Computed values

When Cd2O4Si [I4/mmm, #139] is calculated with RPBE (remark: doubtful: it includes the strain energy of another functional's geometry), the enthalpy of formation is -1.38 eV per atom.
When MnNiO4Zn [Imma, #74] is calculated with PBEsol (remark: doubtful: it includes the strain energy of another functional's geometry), the enthalpy of formation is -1.50 eV per atom.
We ran LAK on Pd3Bi2Te2 [R-3m] (remark: doubtful: it includes the strain energy of another functional's geometry) and found that its enthalpy of formation is -0.07 eV per atom.
When Nb8Ni2SbSi [P422, #89] is calculated with RPBE (remark: doubtful: it includes the strain energy of another functional's geometry), the enthalpy of formation is -0.18 eV per atom.
When ordered Cd0.25Mg0.75S0.5Se0.5 [Cmm2, #35] is calculated with RPBE, the enthalpy of formation is -1.13 eV per atom.
We ran SevenNet-l3i5 (machine-learned potential) on CoIrNbNi [Pmmm, #47] and found that its enthalpy of formation is -0.31 eV per atom.
We ran PBE on CaZnPt3O8 [R3m] and found that its enthalpy of formation is -1.06 eV per atom.
When Au2S4SnTl2 [Ibam, #72] is calculated with MACE-MPA-0 (machine-learned potential), the enthalpy of formation is -0.28 eV per atom.
We ran PET-OMat-S (machine-learned potential) on Cu2SeTe [P-6m2] and found that its enthalpy of formation is -0.01 eV per atom.
We ran PBE on CaO2Zn [Cm, #8] and found that its enthalpy of formation is -2.10 eV per atom.
When ordered MgS0.6Se0.4 [R3m, #160] is calculated with PET-MAD-S 1.6 (machine-learned potential), the enthalpy of formation is -1.59 eV per atom.
We ran r2SCAN on AlTaO4 [P-4m2] (remark: doubtful: it includes the strain energy of another functional's geometry) and found that its enthalpy of formation is -3.01 eV per atom.
When BiCa2O6Ta [I4/m, #87] is calculated with SevenNet-l3i5 (machine-learned potential), the enthalpy of formation is -2.45 eV per atom.
We ran MACE-MPA-0 (machine-learned potential) on O3SiZr2 [P-6m2, #187] (remark: doubtful: it relaxed to a cell whose proportions differ from the given one's by over 8%) and found that its enthalpy of formation is -1.92 eV per atom.
When Ba2FeNbO6 [P4/mmm, #123] is calculated with PW91 (remark: doubtful: it includes the strain energy of another functional's geometry), the enthalpy of formation is -2.76 eV per atom.
We ran PBEsol on Co2Fe3Ni7 [P-4m2, #115] and found that its enthalpy of formation is -0.07 eV per atom.
We ran MACE-MPA-0 (machine-learned potential) on BaO6PbZr2 [Pm, #6] and found that its enthalpy of formation is -2.99 eV per atom.
When HfO9Pb3Zr2 [Cmmm, #65] is calculated with r2SCAN, the enthalpy of formation is -2.75 eV per atom.
We ran PBEsol on ordered Mg0.25Cd0.5Zn0.25S [Cm, #8] and found that its enthalpy of formation is -0.87 eV per atom.
When Mn2Na5Ni5O12 [C2, #5] is calculated with PBE+U, the enthalpy of formation is -1.55 eV per atom.
We ran PBE on ordered CuRuAs0.5Sb0.5 [P4mm, #99] and found that its enthalpy of formation is -0.05 eV per atom.
We ran PET-MAD-S 1.6+D3(BJ) (machine-learned potential) on Be2ClInN2 [P-6m2, #187] and found that its enthalpy of formation is -0.56 eV per atom.
When Ag2Cl6Sn [Fm-3m, #225] is calculated with PBEsol, the enthalpy of formation is -0.52 eV per atom.
When Br2SeSi [C2/m, #12] is calculated with r2SCAN (remark: doubtful: it includes the strain energy of another functional's geometry), the enthalpy of formation is -0.15 eV per atom.
We ran LDA on CoIrSi4 [R-3m, #166] (remark: doubtful: it includes the strain energy of another functional's geometry) and found that its enthalpy of formation is -0.55 eV per atom.
When NiPtRu2 [P-6m2, #187] is calculated with PBEsol, the enthalpy of formation is 0.16 eV per atom.
We ran PET-OMat-S+D3(BJ) (machine-learned potential) on S2Se2SnTi [P3m1, #156] and found that its enthalpy of formation is -0.82 eV per atom.
When NbS4W [P-6m2, #187] is calculated with vdW-DF-cx (remark: doubtful: it includes the strain energy of another functional's geometry), the enthalpy of formation is -1.27 eV per atom.
We ran PET-MAD-S 1.6 (machine-learned potential) on IK3S [R3, #146] and found that its enthalpy of formation is -1.44 eV per atom.
We ran PBE on a sheet of In2TaNbP4I4 and found that its enthalpy of formation is -0.24 eV per atom.
When Ag2PdGeO4 [I-4m2] is calculated with PBEsol, the enthalpy of formation is -0.43 eV per atom.
When a 2D sheet of ReSSe3W is calculated with RPBE+SOC (remark: doubtful: it includes the strain energy of another functional's geometry), the enthalpy of formation is -0.28 eV per atom.